DFT results

## triclinic Sr2V2O7 (strontium pyrovanadate) in P-1
r²SCAN results
number of electrons in occupied 3d states per V atom: 2.9
centroid of the occupied V 3d PDOS (E_VBM = 0): -2.93 eV
number of electrons in occupied 2p states per O atom: 4.9
centroid of the occupied O 2p PDOS (E_VBM = 0): -1.79 eV

## tetragonal AgPSr in I41md
r²SCAN results
number of electrons in occupied 4d states per Ag atom: 9.8
centroid of the occupied Ag 4d PDOS (E_VBM = 0): -5.29 eV
number of electrons in occupied 3p states per P atom: 4.6
centroid of the occupied P 3p PDOS (E_VBM = 0): -2.45 eV

## triclinic C28H36S2 in P-1
r2SCAN+rVV10 results
number of electrons in occupied 2p states per C atom: 3.2
centroid of the occupied C 2p PDOS (E_VBM = 0): -5.40 eV
number of electrons in occupied 1s states per H atom: 0.7
centroid of the occupied H 1s PDOS (E_VBM = 0): -5.31 eV
number of electrons in occupied 3p states per S atom: 3.9
centroid of the occupied S 3p PDOS (E_VBM = 0): -3.72 eV

## Pd12In3Al in P4/mmm
r²SCAN results
number of electrons in occupied 3p states per Al atom: 1.9
mean energy of the filled aluminum 3p states measured from the Fermi level: -3.89 eV

## tetragonal AuPd6Ta in P4/mmm
r²SCAN results
number of electrons in occupied 5d states per Ta atom: 3.6
mean energy of the filled tantalum 5d states measured from the Fermi level: -3.39 eV
number of electrons in occupied 4d states per Pd atom: 9.3
mean energy of the filled palladium 4d states measured from the Fermi level: -2.82 eV
number of electrons in occupied 5d states per Au atom: 9.7
mean energy of the filled gold 5d states measured from the Fermi level: -3.93 eV

## monoclinic CdCl5MnRb in C2/c
r2SCAN+U+rVV10 results
number of electrons in occupied 4p states per Rb atom: 6.0
centroid of the occupied Rb 4p PDOS (E_VBM = 0): -8.72 eV
number of electrons in occupied 4d states per Cd atom: 10
centroid of the occupied Cd 4d PDOS (E_VBM = 0): -6.84 eV
number of electrons in occupied 3d states per Mn atom: 5.2
centroid of the occupied Mn 3d PDOS (E_VBM = 0): -2.35 eV

## orthorhombic Er9Fe10Ge10 in Immm
r²SCAN results
number of electrons in occupied 5d states per Er atom: 2.2
mean energy of the filled erbium 5d states measured from the Fermi level: -2.48 eV
number of electrons in occupied 3d states per Fe atom: 6.7
mean energy of the filled iron 3d states measured from the Fermi level: -2.70 eV
number of electrons in occupied 4s states per Ge atom: 1.4
mean energy of the filled germanium 4s states measured from the Fermi level: -9.03 eV

## orthorhombic Ga2LaSn2 in Cmcm
r²SCAN results
number of electrons in occupied 5d states per La atom: 2.4
mean energy of the filled lanthanum 5d states measured from the Fermi level: -2.59 eV
number of electrons in occupied 4f states per La atom: 0.2
mean energy of the filled lanthanum 4f states measured from the Fermi level: -1.38 eV
number of electrons in occupied 4s states per Ga atom: 1.2
mean energy of the filled gallium 4s states measured from the Fermi level: -5.87 eV